compound & space group & case & functional & remark & result \\
\hline
junction of amorphous HfO$_{2}$ and amorphous SiO$_{2}$ between TiN(001) slabs with its oxygen content raised by 1.7 atoms per square nanometer & - & O atom (bonded to 3 Hf at 2.06 to 2.15 Å; 3.6 Å from the defect's centre; 4.5 Å into the amorphous HfO2 from the electrode's outer plane) at Ti on Hf's site (2.1 Å into the amorphous HfO2 from the electrode's outer plane) in a stack & PBEsol ΔSCF on r2SCAN geometries & atoms' shifts narrowly missed their lab check; one small model of the interface; includes a wider rearrangement of the stack; the shift's zero is unsure by a few tenths of an eV & O 1s XPS peak shift toward higher binding energy relative to the mean line of defect-free a-HfO$_{2}$ at 3–5.5 Å from the metal -0.17 eV; initial-state component of the O 1s CLS vs. the mean line in defect-free a-HfO$_{2}$ at 3–5.5 Å from the metal -0.15 eV; O 1s ΔBE, final-state part (ref. mean line 3–5.5 Å from the metal in defect-free a-HfO$_{2}$) -0.02 eV \\
non-crystalline Al$_{2}$O$_{3}$ carrying 7.2 OH per nm² of surface & - & O atom (in CH3O3S; bonded to S, and to Al of the surface) of reacted MeSO3H (split into CH3O3S (on Al) and H (on O)), at a coverage of 0.90/nm² & HSE06 ΔSCF on r2SCAN+rVV10 geometries & not checked against measurements; one small patch, and a learned potential made the glass; the surface is metastable, as it has a lower form; other products may be lower & ΔBE(O 1s) relative to gas-phase MeSO3H (O bonded to S) -0.74 eV \\
O atom elimination from CrOCl$_{3}$ upon gas-phase electron capture to leave the CrCl$_{3}$⁻ anion & - & - & CCSD(T)//ωB97X-D3(BJ) & not checked against measurements; a large triples correction & 0 K thermochemical limit for the reaction 0.73 eV \\
amorphous oxide with a metal composition of In:Ga:Zn = 3:1:2 & - & O atom (neighbours Ga at 1.81 Å (which has 4 O), In at 2.08 Å (6 O), In at 2.24 Å (5 O); 3.18 Å from the defect) at interstitial H (charge -1; as H on metal; nearest metals In at 1.7 Å, In at 3.1 Å, In at 3.3 Å, Ga at 3.6 Å and Zn at 3.7 Å) & LAK ΔSCF on r2SCAN geometries & not checked against measurements; a learned potential made the glass; usually not the lowest form at this charge; without the cell's charged background, about 0.2 eV higher per unit of positive charge & O 1s chemical shift in binding energy, referenced to the average of all O sites in the defect-free film -0.22 eV \\
loss of neutral NCO on electron ionization of gas-phase Ga(NCO) to leave Ga⁺ and 2 free electrons & - & - & B2GP-PLYP-D3(BJ)//ωB97X-D3(BJ) & not checked against measurements & 0 K thermochemical limit for the reaction 10.72 eV \\
gaseous InMe3(PMe3)⁺ & - & doublet, cation of: trimethyl(trimethylphosphine)indium & ωB97X-D3(BJ) & - & widest C–In–P angle 107 ° \\
clean Cu(111) vs. SiOCH modelled as methylated a-SiO$_{2}$ with 2.8 Si-CH$_{3}$/nm² and 1.4 OH/nm² & - & initial uptake of RuO4 after the inhibitor trichloro(propyl)silane (100 Pa; a layer with a one-molecule gap in each cell wherever it stays), precursor pressure of 10 Pa & transition-state theory on r2SCAN+rVV10 (no better than guessing on published processes) & this method missed its lab check on sticking probabilities; first steps on ideal surfaces, not a film's selectivity; one patch of a glass that a learned potential made; the slab may have a lower form; this approach missed its lab check on selectivity; uptake on Cu(111) may be too high; uptake on SiOCH may be too low & lg of the substrate-to-substrate uptake rate ratio, Cu(111) divided by SiOCH, T = 150 °C 13.2; lg of the substrate-to-substrate uptake rate ratio, Cu(111) divided by SiOCH, T = 250 °C 11.5 \\
the gas-phase dissociation SeF5⁻ → SeF4 + F⁻ & - & - & ωB97M-V//ωB97X-D3(BJ) & not checked against measurements & 0 K dissociation energy 3.09 eV \\
amorphous InGaZnO$_{4}$ generated with a cooling rate of 270 K/ps & - & O atom (neighbours Ga at 1.83 Å (which has 4 O), In at 2.15 Å (6 O), In at 2.16 Å (5 O); 2.68 Å from the defect) at interstitial H (charge -1; as H on metal; nearest metals Zn at 1.7 Å, In at 1.9 Å, Zn at 2.6 Å, Ga at 2.8 Å and Ga at 3.0 Å) & LAK on r2SCAN geometries & such values missed their lab check; a learned potential made the glass; usually not the lowest form at this charge & C_Q (e²qQ/h) of ¹⁷O 4.94 MHz; asymmetry η$_{Q}$ of the quadrupole coupling tensor 0.58 \\
pre-reactive complex for the oxidative addition reaction RhCl(PF₃) + CH₄ → RhH(CH₃)Cl(PF₃) in the gas phase & - & triplet & r2SCAN-D4//ωB97X-D3(BJ) & not checked against measurements; a structure keeps a stray imaginary mode & enthalpy relative to the separated reactants at 298 K -16.2 kJ mol⁻¹ \\
NTi & No. 225 & [11$\bar{2}$]-oriented open step on the nitrogen-terminated (111) face, unreconstructed, one layer high, from the vicinal (375) surface with terraces 7.4 Å wide, second lowest-energy edge termination in PBEsol at midway chemical potentials, whose least coordinated atom is N with 2 neighbours, stoichiometric & PBEsol & such dipoles came out smaller than the few measured ones & dipole moment per step-edge period μ$_{step}$ (positive for a work function decrease) 0.754 D \\
Al2O3 on cation-terminated In0.5Ga0.5As(001) & - & model's 5 In atoms bonded to two As and two O in the In0.5Ga0.5As in a stack & PBEsol on HSE06 geometries & atoms' shifts narrowly missed their lab check; one small model of the interface; the alloy is an ordered stand-in & average initial-state indium 3d core-level binding energy shift with respect to the mean line position within the In$_{0.5}$Ga$_{0.5}$As -0.08 eV; minimum indium 3d binding energy shift excluding final-state effects, measured from the average line inside the In$_{0.5}$Ga$_{0.5}$As -0.22 eV; In 3d core-level BE shift (initial state, highest value, relative to the mean inside the In$_{0.5}$Ga$_{0.5}$As) 0.10 eV \\
breaking of the germanium-germanium bond in Ge(GeH$_{3}$)F$_{2}$-GeH$_{3}$ (a molecular model of germanium) by liquid water & - & +3 explicit H2O, pure H2O, associative, not the lowest path found & PBE0-D3(BJ)/SMD//B3LYP-D4 & this method missed its lab check; ωB97M-V's barriers for Ge and SiGe are far above those from measured etch rates & Δ‡G at 25 °C (greatest increase from the reactants or any preceding local minimum) 146.8 kJ mol⁻¹ \\
NbSi$_{2}$ & No. 180 & Si$_{\mathrm{i}}$ center & RPBE & not checked against measurements & effective energy of formation of the defect at 300 °C, stoichiometric crystal 3.21 eV \\
amorphous Si$_{3}$N$_{4}$ with surface densities of 4.3 NH$_{2}$ and 4.3 NH per nm² & - & reaction [C2H3O2]* + Ru(EtCp)2 → EtCp* + [C2H3O2]Ru(EtCp) (Ru(EtCp)2 = bis(ethylcyclopentadienyl)ruthenium) at a full inhibitor layer of acetic acid (bound by AcOH + NH2* → C2H3O2* + NH3; 4.3 per nm²), less one molecule per cell,, 1.16 nm² surface unit cell & optB88-vdW//r2SCAN+rVV10 & not checked against measurements; from a constrained structure, not a true saddle; its edge-sharing tetrahedra may be unusually reactive; one patch of a glass that a learned potential made; the slab has a lower form & apparent activation energy relative to the separated reactants 3.99 eV; activation energy from the adsorbed state 5.14 eV \\
added Na atom in hydrogenated amorphous silicon carbide with 42% H (SiC:H) & - & defect charge +1, E$_{F}$ at mid-gap, mean over cells (lowest-energy site in each) & HSE06 on r2SCAN geometries & not checked against measurements; the glass is a bond-switching model & solution energy (atomic Na reference) -0.92 eV \\
uncovered W(110) surface & - & reaction MoF6 → MoF5* + F* (dissociative adsorption), surface cell area 1.13 nm² & r2SCAN+rVV10 & not checked against measurements; other bonds change too & energy of reaction, from isolated reactants to product -5.92 eV \\
gas-phase dissociative ionization e⁻ + MoCp2Cl2 → MoCp2Cl + Cl⁺ + 2 e⁻ & - & - & PBE0-D3(BJ)//ωB97X-D3(BJ) & not checked against measurements & 0 K thermochemical limit for the reaction 15.84 eV \\
gaseous SiFBr3 & - & name: tribromofluorosilane & binary-encounter-Bethe (BEB) theory on Hartree-Fock orbitals with an ωB97M-V threshold & not checked against measurements & total electron-impact ionization cross section at the peak 14.0 Å²; position of the maximum in the electron ionisation cross-section 69 eV \\
interstitial H near the a-Al$_{2}$O$_{3}$/a-InGa$_{3}$Zn$_{2}$O$_{8}$ interface & - & 6.4 Å from interface 1 in a-InGa$_{3}$Zn$_{2}$O$_{8}$, bonded to 1 O for q = +1 and to 2 Zn for q = -1, E$_{F}$ at the VBM of a-InGa$_{3}$Zn$_{2}$O$_{8}$, relative to H$_{2}$ molecules & r²SCAN & one site in one model; not checked against measurements & defect formation energy in charge state +1 -2.45 eV; defect formation energy in charge state -1 2.66 eV \\
bare Si(001)-2×1 surface & - & reaction NH3(g) → NH2* + H* (dissociative adsorption) at neighbouring atoms of two dimers in one row (bare Ge and bare Ge), surface cell area 2.36 nm² & transition-state theory on r2SCAN+rVV10 & this method missed its lab check on barriers; a state with two lone dangling bonds may have a lower, spin-polarized form; the adsorbed state is at another site & log₁₀ of the first-order rate constant for reaction from the adsorbed state, in s⁻¹, at 400 °C 1.5; log₁₀ of the first-order rate constant for reaction from the adsorbed state, in s⁻¹, at 600 °C 4.0; log₁₀ of the first-order rate constant for reaction from the adsorbed state, in s⁻¹, at 800 °C 5.6; log₁₀ of the first-order rate constant for reaction from the adsorbed state, in s⁻¹, at 1000 °C 6.8 \\
Pca2_1 Hf$_{0.5}$Zr$_{0.5}$O$_{2}$ (011) slab in vacuum (12 cation layers) & - & polar c axis, layer-by-layer Hf/Zr ordering, OH⁻ and H⁺ adsorbed on the positive and negative faces respectively, each at 1 per 37 Å² & r2SCAN+rVV10 & not checked against measurements & effective coordination number (ECN) in cation layer 7, counting from the positively polarised face 6.8; effective coordination number (ECN) in cation layer 8, counting from the positively polarised face 6.8; effective coordination number (ECN) in cation layer 9, counting from the positively polarised face 6.8; effective coordination number (ECN) in cation layer 10, counting from the positively polarised face 6.7; effective coordination number (ECN) in cation layer 11, counting from the positively polarised face 6.8; effective coordination number (ECN) in cation layer 12, counting from the positively polarised face 5.3 \\
bimolecular gas-phase abstraction step SiH$_{3}$ + MoO$_{2}$I$_{2}$ → SiH$_{3}$I + MoO$_{2}$I & - & - & ωB97M-V//ωB97X-D3(BJ) & this method missed its lab check on transition metals' reaction enthalpies & Δ$_{r}$H(298 K) -49.6 kJ mol⁻¹; Gibbs free energy of reaction at 100 °C and 1 bar -57.4 kJ mol⁻¹; Gibbs free energy of reaction at 200 °C and 1 bar -59.6 kJ mol⁻¹; Gibbs free energy of reaction at 300 °C and 1 bar -61.7 kJ mol⁻¹; Gibbs free energy of reaction at 400 °C and 1 bar -63.7 kJ mol⁻¹ \\
vacancy-compensated Sr-doped Pca2₁ ZrO$_{2}$ (Sr on 6.25% of cation sites, vacancies on 3.12% of O sites) with the dopants filling adjacent cation planes normal to b in turn & - & Zr$_{30}$Sr$_{2}$O$_{62}$ supercell, zero stress & LDA & not checked against measurements & a 5.230 Å; b 5.022 Å; cell parameter c 5.078 Å \\
bare Ru(0001) surface relative to amorphous SiO$_{2}$ with 4.1 OH nm⁻² & - & initial uptake of MoCl5 after the inhibitor (dimethylamino)trimethylsilane (100 Pa; a full layer wherever it stays), precursor pressure of 10 Pa & transition-state theory on r2SCAN+rVV10 (no better than guessing on published processes) & this method missed its lab check on sticking probabilities; first steps on ideal surfaces, not a film's selectivity; one patch of a glass that a learned potential made; the slab has a lower form; this approach missed its lab check on selectivity; uptake on Ru(0001) may be too high & lg of the substrate-to-substrate uptake rate ratio, Ru(0001) divided by SiO$_{2}$, T = 250 °C 16.2 \\
GaN(10$\bar{1}$0) with each topmost Ga capped by one OH and each topmost N by one H & - & etch step *Ga + *OH + HCl(g) → *Ga-Cl + H2O(g) (HCl turning OH into H2O), 0.99 nm² supercell & RPBE//r2SCAN+rVV10 & not checked against measurements; a higher saddle may lie on the way; the saddle covers only a later part of the step; the saddle covers only part of the step & reverse barrier from the adsorbed products 0.65 eV \\
F on N's site in a stack of monoclinic HfO2(010) between TiN(001) electrodes & - & in the electrode's outer plane at interface 1, at a site bonded to 5 Ti, 9.4×10¹³ per cm² & LAK & one site in one model; only its sign was checked against measurements & Δφ$_{bn}$ (positive if EWF rises) -0.12 eV \\
non-crystalline AlF$_{3}$ & - & reaction AlI* + F* + SiI4(g) → AlI2* + SiFI3(g) at a top Al atom (originally bonded to 5 F), surface unit cell of 1.39 nm² & rev-vdW-DF2//r2SCAN+rVV10 & not checked against measurements; one site of one small amorphous model & ligand-uptake reaction energy 0.13 eV \\
planar-constrained layered hexagonal phase of Al$_{0.75}$Sc$_{0.25}$N with 4.17% of the cations replaced by Zn and 4.17% of the anions by O & - & relaxed lattice parameters and positions (zero stress), one Al$_{34}$Sc$_{12}$Zn$_{2}$N$_{46}$O$_{2}$ SQS, no configurational averaging & LDA & not checked against measurements & ΔE relative to wurtzite 85.6 meV per formula unit \\
otherwise H-terminated Si$_{0.75}$Ge$_{0.25}$(001)-(2×1), coherently strained to Si (−1.0% strain) & - & reaction Cl* + H* → HCl(g) (recombinative desorption) at the two atoms of one dimer (Si-Cl and Si-H), surface cell area 2.36 nm² & rev-vdW-DF2//r2SCAN+rVV10 & not checked against measurements; one random arrangement of the alloy & reaction energy with products at infinite separation 2.76 eV; reaction energy to the adsorbed products, before desorption 2.52 eV; E$_{des}$ of the gaseous product 0.24 eV \\
pristine CoSi$_{2}$(111) terminated by a complete Si–Co–Si triple layer & - & surface Si atom (bonded to 3 Co and 2 Si, and to O of the adsorbate; level with the adsorbate-free surface's top heavy atom) beside intact adsorbed COS, at a coverage of 0.91/nm² & r2SCAN ΔSCF on r2SCAN+rVV10 geometries & its lab check passed, but had no case like this; at best metastable, as a reacted form is lower & binding energy of the Si 2p3/2 photoemission line (zero at the Fermi level, calibrated using one measured line) 99.76 eV; Si 2p3/2 chemical shift referenced to the substrate's own Si 2p3/2 line 0.37 eV; initial-state part of BE(Si 2p3/2) − BE(substrate Si 2p3/2) 0.34 eV; final-state contribution to the Si 2p3/2 core-level shift relative to the substrate peak 0.03 eV \\
non-crystalline SiO$_{2}$ with 4.1 surface OH per nm² & - & reaction O-H* + (O)2ZrCl2* → (O)3ZrCl* + HCl (later ligand exchange; following O-H* + ZrCl4 → O-ZrCl3* + HCl and then O-H* + O-ZrCl3* → (O)2ZrCl2* + HCl; the grafted Zr is bonded to two O and one OH of the surface), surface cell area 1.45 nm² & r2SCAN+rVV10 & one patch of a glass that a learned potential made & Bader charge of the reacting O atom at the transition state -1.53 e; Bader charge of the reacting H atom at the transition state 0.36 e; Bader charge of the reacting Zr atom at the transition state 2.59 e; Bader charge of the reacting Cl atom at the transition state -0.33 e \\